Computed values

r2SCAN with a full core hole run on amorphous InGaZnO4 with a low mass density of 5.53 g cm⁻³, O atom (neighbours Zn at 1.88 Å (which has 3 O), Ga at 1.89 Å (4 O), Zn at 2.07 Å (4 O), Zn at 2.09 Å (4 O); 2.21 Å from the defect) at an O vacancy (charge +2; the missing O was bonded to 2 Ga and 3 Zn; nearest metals Zn at 2.1 Å, Ga at 2.2 Å, Zn at 2.4 Å, Zn at 2.4 Å and Ga at 2.8 Å), 1 eV broadening, energy scale calibrated to ZnO's measured peak (remark: such values missed their lab check; a learned potential made the glass; includes a lasting rearrangement of the glass) finished: O K-edge absorption threshold (taken at a cross-section of 0.25 Mb) = 532.80 eV, O K-edge absorption centroid position in the 528–548 eV window = 538.62 eV, energy position of peak 1 of 2 in the O K-edge X-ray absorption near-edge structure = 535.0 eV, photon energy of O K-edge absorption peak 2 of 2 = 541.9 eV